Calculated properties

Compound  Symmetry  System  Method  Remark  Result
UGe3 (uranium germanide)  Pm-3m  (111) face, 9.6 Å film  r2SCAN+SOC  -  workfunction 4.07 eV
ZnCu2GeTe4  I-42m  Pt incorporated on the Zn sublattice, 1 in 4  r²SCAN  -  lattice parameter a 6.017 Å; c-axis lattice parameter 11.96 Å; mean distance between the dopant and its 4 nearest neighbours 2.597 Å; ΔV/V (per-atom volumes) -0.544 %
ordered Hg0.25Zn0.75Te  Pmn2_1  Bi incorporated on the Te sublattice (site 1 of 3), 1 in 16  GGA-PBEsol  -  substitution energy 1.64 eV
NbIr  P4/mmm  (101) surface, 4.6 Å film  GGA-PBEsol  doubtful: the cells may differ in a second way, such as a distortion that only some of them made, so their differences needn't come from the stated change  density of states N(E) averaged over approximately EF ± 0.2 eV 0.842 states/eV per atom